Computed values

| formula | case | functional | remark | result |
|---|---|---|---|---|
| HfF4 in the amorphous phase | reaction Hf* + PMe3(g) → Hf(PMe3)* at a top Hf atom (originally bonded to 6 F), simulation cell with a 1.39 nm² cross-section parallel to the surface | HSE06-D3(BJ)//r²SCAN+rVV10 | not checked against measurements; one site of one small amorphous model | ligand-uptake reaction energy -1.64 eV |
| amorphous SiO2 with 4.1 OH/nm² | reaction [C2H3O2]* + Ru(dmpd)2 → dmpd* + [C2H3O2]Ru(dmpd) (Ru(dmpd)2 = bis(2,4-dimethylpentadienyl)ruthenium) at a full inhibitor layer of acetic acid (bound by AcOH + OH* → C2H3O2* + H2O; 3.4 per nm²), cell footprint 1.45 nm² | r²SCAN+rVV10 | not checked against measurements; one patch of a glass that a learned potential made; the by-product is still bonded; the slab has a lower form | relative energy of the intermediate still holding the byproduct (separated reactants = 0) 0.06 eV |